Simulation summary

rev-vdW-DF2 run on bare α-Al2O3(1-102), ordered monolayer of the phosphonic acid C18H39O3P (R-PO(OH)2 → RPO3H* + H*, R = octadecyl, H* on a surface anion), 4.11 molecules per nm², 1 per cell (remark: this kind of calculation missed its lab check; such tilts were far too large) finished: tilt of the tails from the surface normal = 46 degrees
rev-vdW-DF2 run on clean Al(111) single-crystal surface, ordered monolayer of the alcohol C10H5F17O (R-OH → RO* + ½ H2, R = 1H,1H,2H,2H-perfluorodecyl), 2.42 molecules per nm², 1 per cell (remark: this kind of calculation missed its lab check; such tilts were far too large) finished: tilt of the tails from the surface normal = 56 degrees
rev-vdW-DF2 run on bare rutile TiO₂(110), ordered monolayer of the carboxylic acid C13H10O2 (R-COOH → RCOO* + H*, R = biphenyl-4-yl, H* on a surface anion), 2.61 molecules per nm², 1 per cell (remark: this kind of calculation missed its lab check; sensitive to the slab's thickness; such tilts were far too large) finished: tilt of the tails from the surface normal = 55 degrees